Computed values

rev-vdW-DF2 gives C2 on Si-precovered (11.7 nm⁻²), Si-terminated NbSi₂(101̄2) (cell cross-section 1.53 nm^2) (remark: the surface itself rearranges; the layer rearranges into a lower form than its reference) a shortest bond from adsorbate C to surface Si of 1.84 Å, a shortest bond from adsorbate C to surface Nb of 2.55 Å and a C-C bond length within the adsorbate of 1.41 Å.